Calculated properties

r2SCAN+rVV10 predicts that a W atom (in C4O4W; bonded to 4 C, and to 4 Pt of the surface) of the adsorbed product of the step W(CO)5* → W(CO)4* + CO* (earlier: W(CO)6 dissociates at its bond to CO) on clean (111) surface of platinum (adsorbate coverage of 0.94 per nm²) (remark: the program warned about the relaxation's electronic state; the product may have lower forms) has a minimum W–C bond length of 1.99 Å, a longest W–C bond of 2.05 Å, a d_min(W_ads–Pt_surf) of 2.58 Å, a maximum W–Pt bond distance to the substrate of 3.38 Å and a vertical distance above the highest heavy atom of the adsorbate-free surface of 2.2 Å.